Calculated properties

trigonal ordered In0.25Ga0.25Al0.5P (P3m1) was studied in PBEsol, where its formation enthalpy equals -0.41 eV per atom.